Crystal; Symmetry; System; Theory; Remark; Result
hexagonal Cd₂Yb(101̄0); P6₃/mmc, #194; 15.4 Å film; optPBE-vdW; -; DOS within ~0.2 eV of E_F 0.576 states/eV per atom
trigonal Zn₃NiRh₂(101̄0); P3̄m1, #164; 10.8 Å film; HSE06; -; DOS within ~0.2 eV of E_F 0.454 states/eV per atom
ScHfN; P3m1; (11-20) surface, 4.8 Å film; PBEsol; -; surface formation energy 2.11 J m⁻²
hexagonal SnFrAs; P6₃mc, #186; -; BEEF-vdW; doubtful: it includes the strain energy of another functional's geometry; ΔH_f -0.33 eV per atom